LaGe3N5 [Pna2_1] was studied in r2SCAN, where its computed band gap equals 2.71 eV.

Within HSE06, TlKGe2Te3 [P2_13] is found to have a computed band gap of 1.67 eV.

NiSrC [P-1] was studied in r2SCAN, where its computed band gap equals 0.00 eV.

AuIrO4 [P21/c] was studied in r²SCAN+rVV10, where its computed band gap equals 0.00 eV.

Within HSE06, MgAl2C4N8 [R-3m] is found to have a computed band gap of 3.25 eV.

Within r²SCAN+rVV10, Ga3S4 [Pnnm] is found to have a computed band gap of 2.15 eV.

iron(III) oxychloride (FeOCl) [Pca2_1] was studied in r²SCAN+U, where its computed band gap equals 2.49 eV. When FeOCl (Pmmn) is measured, the band gap is 1.9 eV.

Within r²SCAN+U, GaFe3Rb4O8 [Cc] is found to have a computed band gap of 3.17 eV.

LaRb3F6 [P2_1/c] was studied in PBE0, where its computed band gap equals 8.76 eV.

Within r2SCAN, ErHfZnSi2 [P4/mbm] (remark: 4f levels left out) is found to have a computed band gap of 0.00 eV.

La2SiN2S2 [P-1] was studied in r²SCAN+rVV10, where its computed band gap equals 2.52 eV.

Within r2SCAN, NaSbO(O2) [C2/m] is found to have a computed band gap of 2.69 eV. In the lab, NaSbO(O2) (ilmenite, R-3) shows a band gap of 3.6 eV.

Sn3InLiCs4 [Cc] (start: r²SCAN) was studied in GW (G₀W₀@r²SCAN), where its computed band gap equals 1.54 eV.

BeCrV5Nb2B4 [P4/mcc] was studied in r2SCAN, where its computed band gap equals 0.00 eV.

TiYLaO5 [Pnma] was studied in r2SCAN, where its computed band gap equals 3.87 eV.

CoMnB4 [Pmn2_1] was studied in r2SCAN, where its computed band gap equals 0.93 eV.